Simulation summary

Crystal  Space group  Case  Functional  Remark  Result
monoclinic HfO2  P21/c  As on Hf's site, net spin 0 μB at charge +1 and 1 μB at charge 0  HSE06 + one-dimensional multiphonon theory  one charge is never the lowest (negative U); the host also self-traps holes; such values missed their lab check badly, and real capture can be far faster  hole trapping cross-section at 300 K, direct multiphonon mechanism, trap charge 0 before capture 4e-18 cm²; hole trapping cross-section at 150 K, direct multiphonon mechanism, trap charge 0 before capture 2.3e-18 cm²; hole trapping cross-section at 450 K, direct multiphonon mechanism, trap charge 0 before capture 7.1e-18 cm²; hole capture coefficient Cp at 300 K by direct multiphonon capture, initial charge state 0 2.7e-11 cm³/s; Ea of the hole-capture cross-section σp(T) around 300 K (initial charge state q = 0) 0.03 eV
beta-N₄Si₃  P6₃/m  nitrogen vacancy (VN), 3-fold Si-coordinated N site, mean distance 1.74 Å, total magnetic moment 1 μB for q = 0 and 0 μB for q = -1, metastable configuration for q = 0  HSE06 + one-dimensional multiphonon theory  from an extrapolated curve; other routes probably dominate; such values missed their lab check badly, and real capture can be far faster  electron capture cross-section σn at 300 K via direct multiphonon emission, defect charge q = 0 before capture 2.2e-23 cm²; electron capture cross-section σn at 150 K via direct multiphonon emission, defect charge q = 0 before capture 9.3e-24 cm²; electron capture cross-section σn at 450 K via direct multiphonon emission, defect charge q = 0 before capture 8.4e-23 cm²; direct multiphonon electron capture coefficient at 300 K for the defect in charge state 0 3e-16 cm³/s; thermal activation energy of σn near 300 K, electron capture at q = 0 0.06 eV
4H-CSi  P6₃mc  fluorine-on-carbon substitution (FC), at the k site of C, total magnetic moment 0 μ_B for q = +1 and 1 μ_B for q = 0  HSE06 + one-dimensional multiphonon theory  from an extrapolated curve; near or past the s-wave limit, so it only shows fast capture; such values missed their lab check badly, and real capture can be far faster  electron capture cross-section σn at 300 K via direct multiphonon emission, defect charge q = +1 before capture 4.4e-13 cm²; electron capture cross-section σn at 150 K via direct multiphonon emission, defect charge q = +1 before capture 9.5e-13 cm²; electron capture cross-section σn at 450 K via direct multiphonon emission, defect charge q = +1 before capture 2.7e-13 cm²; direct multiphonon electron capture coefficient at 300 K for the defect in charge state +1 8.7e-06 cm³/s; thermal activation energy of σn near 300 K, electron capture at q = +1 -0.03 eV
monoclinic GaInO₄Zn  P2/m  vacancy-nitrogen pair (VO–NO), ordered-cation model, O site with local environment Ga×2, Zn×2, mean 1.99 Å, and O site with local environment Ga×2, Zn×2, mean 1.99 Å, N↑ − N↓ equivalent to 1 μB at q = +2 and 0 μB at q = +1, q = +2 not in its lowest-energy configuration but a metastable one  HISS + one-dimensional multiphonon theory with HSE06 coupling  the pair isn't bound at some charges; other routes probably dominate; depends on where the coupling is taken; such values missed their lab check badly, and real capture can be far faster  electron capture cross-section σn at 300 K via direct multiphonon emission, defect charge q = +2 before capture 2.9e-22 cm²
diamond cubic Si  Fd-3m  Au on Si's site next to C on Si's site, net spin 1 μB at charge 0 and 2 μB at charge -1  DD-r2SCAN + one-dimensional multiphonon theory with HSE06 coupling  the spin is unsure; from an extrapolated curve; other routes probably dominate; such values missed their lab check badly, and real capture can be far faster  hole trapping cross-section at 300 K, direct multiphonon mechanism, trap charge -1 before capture 2.5e-20 cm²
monoclinic ZrO2  P21/c  Te on O's site, on the O site with 4 Zr neighbours at a mean 2.21 Å, net spin 0 μB at charge +4 and 1 μB at charge +3  r2SCAN + one-dimensional multiphonon theory with HSE06 coupling  it has rearranged away from the named sites; one charge is never the lowest (negative U); from an extrapolated curve; other routes probably dominate; such values missed their lab check badly, and real capture can be far faster  electron capture cross-section σn at 300 K via direct multiphonon emission, defect charge q = +4 before capture 9.3e-15 cm²
α-GaN  -  osmium-on-gallium substitution (OsGa), total magnetization (μB): 1 for q = +2, 0 for q = +1  HSE06 + one-dimensional multiphonon theory  from an extrapolated curve; other routes probably dominate; such values missed their lab check badly, and real capture can be far faster  hole trapping cross-section at 300 K, direct multiphonon mechanism, trap charge +1 before capture 6.3e-22 cm²; hole trapping cross-section at 150 K, direct multiphonon mechanism, trap charge +1 before capture 8.3e-23 cm²; hole trapping cross-section at 450 K, direct multiphonon mechanism, trap charge +1 before capture 2e-21 cm²; hole capture coefficient Cp at 300 K by direct multiphonon capture, initial charge state +1 6.3e-15 cm³/s; Ea of the hole-capture cross-section σp(T) around 300 K (initial charge state q = +1) 0.08 eV
monoclinic HfO₄Zr  Pc  platinum-on-hafnium substitution (PtHf), total magnetization (μB): 1 for q = +1, 0 for q = 0  DD-r2SCAN + one-dimensional multiphonon theory with HSE06 coupling  the host also self-traps holes; from an extrapolated curve; such values missed their lab check badly, and real capture can be far faster  hole trapping cross-section at 300 K, direct multiphonon mechanism, trap charge 0 before capture 3.3e-15 cm²
α-Al₂O₃  R3̄c  bromine-on-oxygen substitution (BrO), total magnetization (μB): 2 for q = +3, 1 for q = +2  DD-r2SCAN + one-dimensional multiphonon theory with HSE06 coupling  one charge is never the lowest (negative U); the spin is unsure; from an extrapolated curve; the repulsion is overstated; such values missed their lab check badly, and real capture can be far faster  hole trapping cross-section at 300 K, direct multiphonon mechanism, trap charge +2 before capture 6.1e-22 cm²
CuAu-I ordered As₂GaIn  P4̄m2  antisite indium on the arsenic sublattice (InAs), total magnetization (μB): 1 for q = +1, 0 for q = 0  r2SCAN + one-dimensional multiphonon theory with HSE06 coupling  other routes probably dominate; such values missed their lab check badly, and real capture can be far faster  electron capture cross-section σn at 300 K via direct multiphonon emission, defect charge q = +1 before capture 2.1e-16 cm²
ZB AsGa  -  vacancy-silicon pair (VAs–SiGa), total magnetization (μB): 0 for q = 0, 1 for q = -1  DD-r2SCAN + one-dimensional multiphonon theory with HSE06 coupling  the same atoms are lower as another defect; such values missed their lab check badly, and real capture can be far faster  electron capture cross-section σn at 300 K via direct multiphonon emission, defect charge q = 0 before capture 7e-16 cm²
w-AlN  -  antisite nitrogen on the aluminum sublattice (NAl), total magnetization (μB): 0 for q = +2, 1 for q = +1  HSE06 + one-dimensional multiphonon theory  a lower electronic state was found; the carrier changes its orbital on the way; such values missed their lab check badly, and real capture can be far faster  hole trapping cross-section at 300 K, direct multiphonon mechanism, trap charge +1 before capture 3.5e-18 cm²; hole trapping cross-section at 150 K, direct multiphonon mechanism, trap charge +1 before capture 4.2e-19 cm²; hole trapping cross-section at 450 K, direct multiphonon mechanism, trap charge +1 before capture 9.3e-18 cm²; hole capture coefficient Cp at 300 K by direct multiphonon capture, initial charge state +1 3.2e-11 cm³/s; Ea of the hole-capture cross-section σp(T) around 300 K (initial charge state q = +1) 0.07 eV
α-quartz O₂Si  P3₂21  iridium interstitial (Irᵢ), total magnetization (μB): 1 for q = 0, 0 for q = -1  HSE06 + one-dimensional multiphonon theory  depends on where the coupling is taken; such values missed their lab check badly, and real capture can be far faster  electron capture cross-section σn at 300 K via direct multiphonon emission, defect charge q = 0 before capture 4.5e-18 cm²; electron capture cross-section σn at 150 K via direct multiphonon emission, defect charge q = 0 before capture 3e-18 cm²; electron capture cross-section σn at 450 K via direct multiphonon emission, defect charge q = 0 before capture 7.9e-18 cm²; direct multiphonon electron capture coefficient at 300 K for the defect in charge state 0 7.5e-11 cm³/s; thermal activation energy of σn near 300 K, electron capture at q = 0 0.03 eV
zinc-blende SeZn  -  nickel-on-zinc substitution (NiZn), total magnetization (μB): 2 for q = 0, 1 for q = -1  HISS + one-dimensional multiphonon theory with HSE06 coupling  other routes probably dominate; such values missed their lab check badly, and real capture can be far faster  electron capture cross-section σn at 300 K via direct multiphonon emission, defect charge q = 0 before capture 3.6e-24 cm²
β-Ga₂O₃  C2/m  tungsten-on-gallium substitution (WGa), at the Ga site with 6 O neighbors (average distance 2.00 Å), spin moment 2 μB in the +1 charge state and 3 μB in the 0 charge state  HISS + one-dimensional multiphonon theory with HSE06 coupling  the carrier changes its orbital on the way; other routes probably dominate; such values missed their lab check badly, and real capture can be far faster  electron capture cross-section σn at 300 K via direct multiphonon emission, defect charge q = +1 before capture 6.5e-14 cm²
zinc-blende GeSi  -  tantalum-on-silicon substitution (TaSi), chemically ordered alloy, total spin moment of 0 μ_B in the +1 charge state and 1 μ_B in the 0 charge state, with the +1 state in a metastable geometry  HISS + one-dimensional multiphonon theory with HSE06 coupling  other routes probably dominate; such values missed their lab check badly, and real capture can be far faster  hole trapping cross-section at 300 K, direct multiphonon mechanism, trap charge 0 before capture 8.9e-21 cm²
Si2N2O  Cmc21  vacancy of O, net spin 0 μB at charge 0 and 1 μB at charge -1  r2SCAN + one-dimensional multiphonon theory with HSE06 coupling  such values missed their lab check badly, and real capture can be far faster  electron capture cross-section σn at 300 K via direct multiphonon emission, defect charge q = 0 before capture 2.1e-16 cm²
bixbyite In₂O₃  -  vacancy-vacancy pair (VO–VO), net magnetization 1 μB (q = +3), 0 μB (q = +2), metastable geometry for q = +3  r2SCAN + one-dimensional multiphonon theory with HSE06 coupling  one charge is never the lowest (negative U); the pair isn't bound at some charges; from an extrapolated curve; such values missed their lab check badly, and real capture can be far faster  electron capture cross-section σn at 300 K via direct multiphonon emission, defect charge q = +3 before capture 6.7e-14 cm²